Calculated properties

Ba2CaF6 (Immm, no. 71), Cs-for-Ba substitution (Cs_Ba), 1 in 8 | DD-r²SCANH | computed widest DOS gap near the Fermi level EF: 8.962 eV | computed E_LUMO − E_HOMO: 1.399 eV | total magnetization of the cell: 1 μ_B | maximum atom-resolved spin moment: 0.344 μ_B
Sr2Bi2O2Se3 (C2/m), (010) surface, 4.1 Å film | PBEsol | electron affinity (EA): 2.90 eV
Ba3Cu2Si4 (C2/m), (001) surface, 8.7 Å film | PBEsol | electron work function: 3.09 eV
BaZrO3 (I4/mcm), Li substituting for Zr, 1 in 6 | r2SCAN | computed widest DOS gap near the Fermi level EF: 3.628 eV | computed E_LUMO − E_HOMO: 0.000 eV; vs measured: undoped BaZrO3 (cubic perovskite, Pm-3m): band gap = 5.3 eV
In2ZnZr3 (P4/mmm, no. 123), neutral interstitial O (O_i), 24-atom cell, from the pure elements | LDA (remark: doubtful: it includes the strain energy of another functional's geometry) | defect formation enthalpy ΔHf: -4.53 eV
CuGe2Hf (P4/nmm, no. 129), Y-for-Hf substitution (Y_Hf), 1 in 8 | AM05 (remark: doubtful: it includes the strain energy of another functional's geometry) | substitutional energy: 0.11 eV
BaCaSn2Zn2 (Cm, no. 8) | BEEF-vdW | density of states within about 0.4 eV of the Fermi energy: 0.269 states/eV per atom
AgAl5 (P3m1, no. 156), neutral Al vacancy (V_Al) (site 2 of 10), 48-atom cell | r²SCAN+SOC | density of states within about 0.4 eV of the Fermi energy: 0.347 states/eV per atom
2H-CuO2Y(11-20) slab, 3.5 Å film | PBEsol | E_surf: 0.86 J/m²
S8Sn2TiZr (P2/m, no. 10), Te-for-S substitution (Te_S) (next to 2 Sn and 1 Zr), 1 in 16 | optB88-vdW (remark: doubtful: it includes the strain energy of another functional's geometry) | substitutional energy: 0.99 eV
HfS4Sr2 (Pbam, no. 55), Te-for-S substitution (Te_S) (next to 2 Hf), 1 in 16 | HSE06 | computed widest DOS gap near the Fermi level EF: 2.226 eV | computed E_LUMO − E_HOMO: 2.226 eV
Ag2CdS2Se2Si(110) slab (Fmm2, no. 42), 11.3 Å film | optPBE-vdW (remark: doubtful: it includes the strain energy of another functional's geometry) | E_surf: 0.64 J/m²
Fe4Pd5 (I4/mmm) | MEAM (force field) (remark: without LO-TO splitting) | ω_max(Γ): 193 cm^-1
Cu2LaMg6 (P4/mmm, no. 123), Mn-for-Cu substitution (Mn_Cu), 25% Mn | r2SCAN | total magnetization of the cell: 3.639 μ_B | maximum atom-resolved spin moment: 4.018 μ_B
Co4FeNi3 (R3m, no. 160) | PBEsol | magnetic moment per atom: 1.34 μB per atom
As4SeTe3Ti2Zr2 (C2, no. 5) | r2SCAN | density of states within about 0.4 eV of the Fermi energy: 0.218 states/eV per atom | ΔE_mix vs. Imm2 ZrTiAs2Te2 and Imm2 ZrTiAs2Se2: 16.67 meV/atom
Ca3Zn4(010) slab (Immm, no. 71), 4.4 Å film | r²SCAN+rVV10 | E_surf: 0.91 J/m²
calcium hexafluorotitanate(100) slab (C2/m, no. 12), 12.3 Å film | r²SCAN+rVV10 | computed bandgap energy: 5.16 eV
C2Ga2Nb3V(11-20) slab (P3m1, no. 156), 6.1 Å film | HSE06 (remark: doubtful: it includes the strain energy of another functional's geometry) | E_surf: 2.62 J/m²
Ga3In2Sb5 (F222, no. 22), Cd-for-Ga substitution (Cd_Ga) (site 2 of 2), 1 in 9 | r2SCAN | cell parameter a: 6.319 Å | lattice constant b: 6.318 Å | c lattice constant: 31.69 Å | mean distance between the dopant and its 4 nearest neighbours: 2.786 Å | volumetric strain based on volume per atom: 0.986 %
Ru4Co5 (I4/mmm) | PBEsol+DMFT | maximum PM-phase persistent d-shell moment: 0.752 μ_B | largest instantaneous d-shell magnetic moment: 1.642 μ_B | m*/m_band: 1.791
tin sesquisulfide (P21/m, no. 11) | r²SCAN+rVV10 | cell parameter a: 7.646 Å | lattice constant b: 3.757 Å | c lattice constant: 8.509 Å | ρ: 4.579 g cm⁻³ | average nearest-neighbor distance: 2.595 Å | β angle of the conventional unit cell: 98.16 deg; vs measured: Sn2S3 (ottemannite, Pnma): density = 4.806 g/cm³ (calculated from X-ray cell)
AgIrRu6 (P4/mmm, no. 123) | AM05 | density of states within about 0.4 eV of the Fermi energy: 1.187 states/eV per atom
AlCr4 (I4/m, no. 87) | rMGGAC | computed bandgap energy: 0.00 eV